First-principles data

Task: estimate the DFT-PBEsol result for ordered GaP0.6As0.4 (Cm, monoclinic) (2 GPa).
Answer: lattice parameter a 12.85 angstrom, unit-cell edge length b 3.876 angstrom, c-axis lattice parameter 9.490 angstrom, ρ 4.774 g/cm³ and average nearest-neighbor distance 2.353 angstrom

Task: estimate the MACE-MPA-0 (machine-learned potential) result for Ga4PAs2Sb (R3m).
Answer: E_form -0.28 eV per atom

Task: estimate the DFT-PBEsol result for Nb2Ba2O7 (C2/m, monoclinic) (under uniaxial strain of +3% in the [010] direction).
Answer: volume per atom 20.1 Å³ per atom

Q: What does MACE-MPA-0 (machine-learned potential) give for Al2GeO5 (Cmcm, orthorhombic)?
A: The compression modulus is 186 GPa.

Q: What does HISS give for hexagonal close-packed titanium (under uniaxial strain of -2% in the [0001] direction)?
A: The N(E) within ~0.2 eV of EF is 0.504 states/eV per atom and the average vF is 4.648 10⁵ m/s.

Task: estimate the r²SCAN+rVV10 result for rhombohedral bismuth (R-3m, rhombohedral) (under uniaxial strain of -1.5% in the [1-100] direction).
Answer: N(E) within ~0.2 eV of EF 0.070 states/eV per atom, elastic strain energy 1.149 meV per atom and uniaxial normal stress (compression negative) -0.709 GPa

Task: estimate the mBEEF result for ordered K2.5Rb0.5Au2Br0.5Cl0.5 (Imm2, orthorhombic).
Answer: conduction-band effective mass 0.39 m_0

Q: What does HISS give for NiCo2W (I4/mmm, tetragonal)?
A: The N(E) within ~0.2 eV of EF is 0.457 states/eV per atom and the average vF is 5.280 10⁵ m/s.

Task: estimate the RS-DDH result for K4AuBr2Cl (P2/m).
Answer: calculated Eg (direct) 5.210 eV

Task: estimate the HSE06+D3(BJ) result for hafnium ditelluride (HfTe2) (P63mc, hexagonal) (3 GPa).
Answer: calculated E_gap 0.00 eV

Q: What does r²SCAN+SOC give for Ni5Zr (Cmmm, orthorhombic) (under uniaxial strain of -0.8% in the [010] direction)?
A: The volume per atom is 12.0 Å³ per atom.

Q: What does WC give for RhAgRb2H6 (P-3m1, trigonal)?
A: The volume per atom is 16.0 Å³ per atom.